{"compound": "BeGePSb", "space_group": "Cc", "method": "HSE06", "remark": "without LO-TO splitting", "highest-frequency Γ mode without LO–TO splitting [cm-1]": 601}
{"compound": "orthorhombic As2 Re1 Ti1", "space_group": "Pmc2_1, #26", "method": "r2SCAN", "N(E) within ~0.2 eV of E_F [states/eV per atom]": 0.491}
{"compound": "trigonal Cr1 Cs1 H6 Mg1 Rb1", "space_group": "P3m1, #156", "system": "FM state", "method": "r2SCAN+rVV10", "formation energy from the elements [eV per atom]": -0.27}
{"compound": "Co2AuSn4", "space_group": "R-3m", "method": "PBEsol+DMFT", "largest persistent d-electron local moment in the paramagnet [μB]": 0.139, "largest instantaneous d-shell moment m_inst [μB]": 1.347, "QP mass enhancement": 1.274}
{"compound": "Ta2WSiC4", "space_group": "P3m1", "method": "WC", "N(E) within ~0.2 eV of E_F [states/eV per atom]": 0.485}
{"compound": "kawazulite (Bi2Te2Se)", "system": "uniaxial [1-100] strain of +0.75%", "method": "GFN1-xTB (tight binding)", "volume [Å³ per atom]": 28.5}
{"compound": "trigonal ordered WS0.5SeTe0.5", "space_group": "P3m1, #156", "system": "+1.6% biaxial strain parallel to (0001)", "method": "rev-vdW-DF2", "volume [Å³ per atom]": 21.6}
{"compound": "tetragonal Ge1 Hf2", "space_group": "I4/mcm, #140", "system": "uniaxial [110] strain of -3%", "method": "vdW-DF3-opt1", "volume [Å³ per atom]": 18.5}
{"compound": "NaHg2GaS4", "space_group": "I-42m", "system": "on the lattice of AgHg2GaS4", "method": "PBEsol", "G_Hill [GPa]": 8.79, "Young's modulus (Voigt–Reuss–Hill average) [GPa]": 25.23, "elastic modulus C11 [GPa]": 72.25, "elastic modulus C12 [GPa]": 66.08, "elastic modulus C13 [GPa]": 59.49}
{"compound": "NiAs-type IrSn", "space_group": "P63/mmc", "method": "SG4", "computed band gap E_g [eV]": 0.00}
{"compound": "tetragonal Al1 K1 Se2", "space_group": "I4/mcm, #140", "system": "+2.4% biaxial strain parallel to (001)", "method": "B3LYP", "photon energy at which the absorption coefficient reaches 10 μm⁻¹ [eV]": 5.088, "reflectance at 589 nm [%]": 13.33, "refractive index at a wavelength of 589 nm": 2.150, "extinction coefficient at 589 nm": 0.000, "refractive index at a wavelength of 193 nm": 3.052, "extinction coefficient at 193 nm": 1.644}
{"compound": "hexagonal Cu1 Si1 Zr1", "space_group": "P6_3/mmc, #194", "method": "HSE06", "N(E) within ~0.2 eV of E_F [states/eV per atom]": 0.300}
{"compound": "tetragonal Ge1 Nd1 Pt2 Si1", "space_group": "I4mm, #107", "method": "PBEsol", "remark": "doubtful: the average over energy may be far from the value at the Fermi level itself, and can even change the other way", "N(E) within ~0.2 eV of E_F [states/eV per atom]": 1.573}
{"compound": "orthorhombic Co3 Cr1", "space_group": "Pmmm, #47", "method": "PBEsol", "volume [Å³ per atom]": 10.2}
{"compound": "K2S3", "space_group": "Cmc21", "system": "+0.8% uniaxial strain along [100]", "method": "HSE06", "computed E_g (direct) [eV]": 2.326}
{"compound": "SrEu4Ag5", "space_group": "P4/mmm", "method": "PBEsol", "remark": "without LO-TO splitting", "highest-frequency Γ mode without LO–TO splitting [cm-1]": 114}
{"compound": "triclinic C6H12N2O4", "space_group": "P-1, #2", "system": "at a pressure of 2 GPa", "method": "LC-ωPBE", "computed E_g (direct) [eV]": 10.44}
{"compound": "trigonal Ba1 Mo1 O6 W1", "space_group": "P-31m, #162", "method": "MVS", "remark": "doubtful: a missing or small moment may come from starting with too little spin, or none", "spin polarisation in the vicinity of the Fermi level [%]": 38.17}
{"compound": "trigonal Pd1 Se1 Te3 W1", "space_group": "P3m1, #156", "method": "r2SCAN", "remark": "doubtful: it relaxed to a cell whose proportions differ from the given one's by over 8%", "formation energy from the elements [eV per atom]": -0.06}
{"compound": "orthorhombic Al1 Bi1 Te1", "space_group": "Cmc2_1, #36", "method": "PBEsol", "formation energy from the elements [eV per atom]": -0.07}
{"compound": "hexagonal Al1 H1 P1 Rb1", "space_group": "P6_3mc, #186", "method": "PBEsol", "ε_s": 8.6}
{"compound": "orthorhombic Mn1 Ni2", "space_group": "Cmcm, #63", "method": "MEAM (force field)", "remark": "not the ground state", "lowest zone-center optical phonon frequency (negative if imaginary) [cm-1]": 121.6}
{"compound": "PbTaNbO6", "space_group": "P-1", "system": "P-1 order with 67% unlike pairs", "method": "SevenNet-l3i5 (machine-learned potential)", "volume [Å³ per atom]": 15.4}
{"compound": "cubic Ba1 Nb1 O3", "space_group": "Pm-3m, #221", "system": "at a pressure of 12 GPa", "method": "PET-OMat-S (machine-learned potential)", "B_0 [GPa]": 215}
{"compound": "rhombohedral Al1 P1 Se1 Zn1", "space_group": "R3m, #160", "method": "r2SCAN+SOC", "average electron effective mass [m_e]": 0.36}
{"compound": "AuAgPd2In2", "space_group": "P3m1", "system": "+3% biaxial strain in the (0001) plane", "method": "PBEsol", "volume [Å³ per atom]": 17.7}
{"compound": "tetragonal Co1 Pd1 Sn1", "space_group": "P4/nmm, #129", "method": "PBEsol", "ρ_calc [g/cm3]": 10.03, "mean distance to the closest neighbouring atom [angstrom]": 2.612, "cell parameter a [angstrom]": 3.844, "cell parameter along the c axis [angstrom]": 6.363, "⟨d_NN⟩ (Co site, 12-fold coordination) [angstrom]": 2.683}
{"compound": "AuCd-type MoPt", "system": "uniaxial [100] strain of +1%", "method": "HSE06", "volume [Å³ per atom]": 15.0}
{"compound": "tetragonal Al1 Bi1 La2 O6", "space_group": "I4/m, #87", "method": "MACE-MPA-0+D3(BJ) (machine-learned potential)", "remark": "without LO-TO splitting", "highest-frequency Γ mode without LO–TO splitting [cm-1]": 679}
{"compound": "tetragonal Ni4 Sb1 Sn1", "space_group": "P4mm, #99", "method": "PBEsol", "lowest zone-center optical phonon frequency (negative if imaginary) [cm-1]": 97.89}
{"compound": "monoclinic Ir1 Ni2 Pt1 Sc2", "space_group": "C2/c, #15", "method": "PET-OMat-S (machine-learned potential)", "B_0 [GPa]": 169}
{"compound": "orthorhombic Ag3 Sn5", "space_group": "Pmmm, #47", "method": "LDA", "remark": "doubtful", "N(E) within ~0.2 eV of E_F [states/eV per atom]": 0.339}